DFT results

compound; symmetry; method; theoretical smallest direct gap [eV]
Hf2GeSiO8; P2/m; HSE06; 3.507